First-principles data

We ran ωB97M-V//ωB97X-D3(BJ) on the gas-phase ion-pair formation e⁻ + ZnH(OSiMe3) → ZnH⁺ + OSiMe3⁻ + e⁻ (remark: not checked against measurements) and found that its thermochemical threshold at 0 K is 9.50 eV.
We ran ωB97X-D3(BJ) on gaseous MoO2Cl (name: chlorodioxomolybdenum) and found that its distance between the central Mo atom and a coordinating O atom is 1.670 Å, its molybdenum–chlorine distance is 2.259 Å, its ∠Cl–Mo–O is 119 ° and its angle between two Mo–O bonds is 112 °.